First-principles data

When Li₂SnF₆ (R3) is calculated with r2SCAN, the theoretical E_g is 6.42 eV.
When ZrTaNb6 (Amm2) is calculated with AM05, the theoretical E_g is 0.00 eV.